formula & case & theory & remark & barrier height from the separately adsorbed reactants [eV] \\
\hline
reaction Ru(EtCp)(dmpd)* + O* → Ru(CH3C(CH)CHC(CH2)CH3)(EtCp)* + OH* on Ru(0001) precovered with 7.5 O per nm² & 1.59 nm² cell, dmpd: 2,4-dimethylpentadienyl & r2SCAN+rVV10//rev-vdW-DF2 & the same calculation in rev-vdW-DF2 missed its lab check on clean surfaces' barriers & 0.77 \\
reaction MoCp(CO)2(NO)* + O* → MoCp(CO)(NO)* + CO2* on Mo(321) & - & rev-vdW-DF2 & this method missed its lab check; only an estimate, as no saddle converged; further bonds break past the saddle & 2.52 \\